compound  case  functional  remark  reverse activation barrier from the separately adsorbed products [eV]
the reaction CCO* → C2* + O* on Mo(110) precovered with 10.7 O per nm²  1.12 nm² cell  optB88-vdW//rev-vdW-DF2  the same calculation in rev-vdW-DF2 missed its lab check on clean surfaces' barriers; the layer rearranges into a higher form than its reference, and a lower one may exist; the layer has a lower arrangement that the search missed; the barrier may be too high, as the path starts above the reactants' lowest state  2.14